r2SCAN on r2SCAN+rVV10 geometries predicts that the adsorbed product of the step O-MoCl4* + MeOH → O-MoCl3(OMe)* + HCl (earlier: MoCl5 binds at O-H and loses Cl as HCl) on α-cristobalite SiO2(101) with 4.9 single silanols per nm² (coverage 0.61 per nm²) (remark: the product may have lower forms) has a shift of the vacuum level by the adsorbate (relative to the adsorbate-free surface) of 0.00 eV. PBE0-D3(BJ) gives gaseous Se(iPr)2 a Se-C distance (centre to ligand) of 1.965 Å, an intrinsic atomic orbital charge on the central Se of 0.07 e and a Bader charge on the central Se of 0.10 e.